First-principles data

## TiZn₄ (space group #74)
DFT-r2SCAN results
density: 7.05 g cm⁻³
decomposition energy ΔEd (compound minus competing phases): 21 meV/atom
atomisation energy per atom: 2.28 eV per atom
total density of states (TDOS) at EF: 0.53 per eV per atom